Computed values

compound, symmetry, theory, result
monoclinic Ir3YBa4O12, #12, r²SCAN, 2p orbital population per O atom (occupied states) 5.0; occupied O 2p band centre relative to the VBM -3.75 eV
Sc10Ga3Ge3, P-62m, r²SCAN, ħω_p 1.18 eV; Fermi velocity vF (rms) 1.54 ×10⁵ m/s; electrical resistivity times electron MFP 58.9 ×10⁻¹⁶ Ω m²; minimum plasma energy ħω_p 1.07 eV; max. plasma freq. 1.24 eV; best-axis ρλ 54.4 ×10⁻¹⁶ Ω m²
triclinic Pu3BaCs2O12, #2, r2SCAN+U, ΔE_hull 0.0 meV atom⁻¹; volumetric mass density 6.75 g/cc
rhombohedral Al2GaGe, #160, r²SCAN, interband part of Im ε(ω) at a photon energy of 0.5 eV 25; interband part of Im ε(ω) at a photon energy of 0.75 eV 28; interband part of Im ε(ω) at a photon energy of 1 eV 37; interband part of Im ε(ω) at a photon energy of 1.25 eV 52; interband part of Im ε(ω) at a photon energy of 1.5 eV 38; interband part of Im ε(ω) at a photon energy of 2 eV 43
orthorhombic Ir5Ni, #65, r²SCAN, m(Ni) 0.68 Bohr magnetons
orthorhombic Ir5RuV2, #55, r²SCAN, average Bader volume per V atom 8.5 Å³; average Bader volume per Ru atom 13.7 Å³; average Bader volume per Ir atom 15.9 Å³
trigonal Al2Pd2MgCa, #164, r²SCAN, interband part of Im ε(ω) at a photon energy of 0.5 eV 26; interband part of Im ε(ω) at a photon energy of 0.75 eV 28; interband part of Im ε(ω) at a photon energy of 1 eV 15; interband part of Im ε(ω) at a photon energy of 1.25 eV 9.9; interband part of Im ε(ω) at a photon energy of 1.5 eV 11; interband part of Im ε(ω) at a photon energy of 2 eV 11
monoclinic PuCa2LiO6, #14, r2SCAN+U, saturation magnetization 0.093 T
tetragonal In2CuSc, #139, r²SCAN, Sc 3d projected DOS at the Fermi level (states/eV per Sc atom) 0.50; Cu 3d projected DOS at the Fermi level (states/eV per Cu atom) 0.058; In 5s projected DOS at the Fermi level (states/eV per In atom) 0.046; In 5p projected DOS at the Fermi level (states/eV per In atom) 0.20
hexagonal Ni3Nb2Ge, #194, r²SCAN, 4d orbital population per Nb atom (occupied states) 4.3; occupied Nb 4d band center relative to the Fermi level -2.41 eV; 3d orbital population per Ni atom (occupied states) 8.8; occupied Ni 3d band center relative to the Fermi level -2.40 eV; 4s orbital population per Ge atom (occupied states) 1.3; occupied Ge 4s band center relative to the Fermi level -10.00 eV
hexagonal TaTlSi3O9, #188, HSE, theoretical energy gap 5.7 eV
triclinic Zn4Ag7Mg, #2, r²SCAN, average Bader volume per Mg atom 6.0 Å³; average Bader volume per Ag atom 18.9 Å³; average Bader volume per Zn atom 14.2 Å³
tetragonal Cu4Ca2GeSb3, #115, r²SCAN, average Bader volume per Ca atom 14.6 Å³; average Bader volume per Cu atom 16.3 Å³; average Bader volume per Ge atom 22.0 Å³; average Bader volume per Sb atom 28.9 Å³
tetragonal Ga2CuIr2FeHf2, #115, r²SCAN, 5d orbital population per Hf atom (occupied states) 3.1; occupied Hf 5d band center relative to the Fermi level -3.09 eV; 3d orbital population per Fe atom (occupied states) 6.8; occupied Fe 3d band center relative to the Fermi level -2.04 eV; 5d orbital population per Ir atom (occupied states) 8.0; occupied Ir 5d band center relative to the Fermi level -3.21 eV
tetragonal C37H28O4, #82, r2SCAN+rVV10, shortest C–H distance 1.06 Å; C–C nearest-neighbor distance 1.21 Å; shortest C–O distance 1.35 Å
Pu2BrCl4, R-3m, HSE, theoretical band gap in one spin channel 5.96 eV